Ge diffusion along the Σ5 (210)[001] symmetric tilt grain boundary in fcc Al by DFT-PBEsol (remark: the same calculation in r2SCAN missed its lab check) -> relative energy of substitutional Ge, referenced to the most stable Ge state there 0.00 eV, relative energy of the substitutional Ge–vacancy pair on Al sites, referenced to the most stable Ge state there 0.40 eV, energy penalty for Ge as an interstitial or interstitialcy relative to its most stable state there 0.15 eV
Ge diffusion in the Σ9 symmetric tilt grain boundary of fcc Cu with (221) boundary plane and [1-10] tilt axis by DFT-PBEsol (remark: the same calculation in r2SCAN missed its lab check) -> relative energy of substitutional Ge, referenced to the most stable Ge state there 0.00 eV, relative energy of the substitutional Ge–vacancy pair on Cu sites, referenced to the most stable Ge state there 0.57 eV, energy penalty for Ge as an interstitial or interstitialcy relative to its most stable state there 0.97 eV